Formula  Space group  System  Functional  Remark  Result
frohbergite (FeTe2)  -  (010) surface, 6.2 Å slab  PW91  doubtful: it includes the strain energy of another functional's geometry  surface energy per unit area 0.97 J/m^2
Co2NiSi6  I4/mmm  (100) surface, 3.8 Å slab  DFT-PBEsol  -  DOS within ~0.2 eV of EF 0.528 states/eV per atom
Bi2Cl5F  I4/mmm  -  DFT-PBEsol  -  directional harmonic mean hole mass ⟨1/mh*⟩⁻¹ 0.110 m₀; G_Hill 15.78 GPa; aggregate Young's modulus Y (VRH) 41.82 GPa; highest Gamma-point phonon wavenumber of the calculated cell 361.0 cm^-1; isotropic Poisson ratio (VRH) 0.325
delta-AuSn  -  Pb_Sn center, 1 of 16 replaced  DFT-PBE  doubtful  DOS within ~0.4 eV of EF 0.328 states/eV per atom
NaNdS2  R-3m  -  DFT-PBE  -  maximum site-projected spin moment 3.017 μB
InGa5P3As3  P31m  (10-10) surface, 18.1 Å slab  DFT-PBE  -  surface energy per unit area 0.48 J/m^2
Ge4S2SeTe  Pm  two-dimensional structure, 2-layer-thick film  rev-vdW-DF2  -  cleavage energy 0.56 J/m^2
Ga3PAs2  P3m1  Se substituting for P, under +0.5% of biaxial strain in the (0001) plane ({111} on the underlying cubic axes), 1 in 4  DFT-r2SCAN  doubtful: it includes the strain energy of another functional's geometry  substitution energy E_sub 0.51 eV